Calculated properties

| Formula | Symmetry | Theory | Computed smallest direct band-gap energy E$_g$,dir [eV] | Computed band gap with SOC [eV] | Computed spin-orbit-corrected direct band-gap energy [eV] |
|---|---|---|---|---|---|
| BaBiVO$_5$ | P-1 | HSE | 4.32 | 4.01 | 4.15 |